r2SCAN molecular dynamics predicts that the recoil ejection of SiCl from the surface of Cl-modified (100) Si (2×1 reconstruction, starting termination of one H per dimer atom, 1.7 Cl-for-H substitutions per nm²) (kick along the outward normal to the group SiCl as a whole, which has 3 Si-Si bonds to the surface and whose Si lies 1.95 Å below the highest atom, 1.18 nm² cell at 0 K, one trajectory after a recoil of 10.16 eV) has an out-of-plane translational kinetic energy of the SiCl group at time 9.44 fs of 9.16 eV, an out-of-plane translational kinetic energy of the SiCl group at time 19.55 fs of 6.99 eV, an out-of-plane translational kinetic energy of the SiCl group at time 32.52 fs of 4.45 eV, an out-of-plane translational kinetic energy of the SiCl group at time 47.51 fs of 3.01 eV, an out-of-plane translational kinetic energy of the SiCl group at time 65.11 fs of 2.12 eV and an out-of-plane translational kinetic energy of the SiCl group at time 87.11 fs of 1.29 eV.